Calculated properties

* HfZrO4 (space group Pc), La on Zr's site, net spin 3 μB at charge +2 and 2 μB at charge +1: HISS (remark: the same atoms are lower as another defect; the spin is unsure; the host also self-traps holes; such values missed their lab check) E_abs for hole photoemission to the valence band from q = +2 (vertical) 2.45 eV
* rutile TiO2 (space group P42/mnm), Mn on Ti's site, net spin 4 μB at charge -1 and 5 μB at charge -2: HSE (remark: depends on the cell's size; such energies were too low in their lab check) E_opt (vertical), electron photoionization to the conduction band from charge -2 2.34 eV
* low quartz (silicon(IV) oxide), H interstitial complexed with a F-on-O substitution (H_{i}–F_{O}), N↑ − N↓ equivalent to 0 μB at q = +2 and 1 μB at q = +1, higher-lying local minimum at q = +1: r²SCAN (remark: one charge is never the lowest (negative U); the pair isn't bound at some charges; such energies were too low in their lab check) E_opt (vertical), electron photoionization to the conduction band from charge +1 5.53 eV, vertical emission energy for radiative capture of a hole by the defect in charge state +1 1.08 eV